Compound & Symmetry & Theory & Result & experiment \\
\hline
I6OsPb2 & P21/c & DFT-HSE06 & calculated band gap 1.7 eV & - \\
sodium perchlorate & I-4 & DFT-PBE & energy of formation -0.5 eV/atom & NaClO4 (II): formation enthalpy -92.18 kcal/mol \\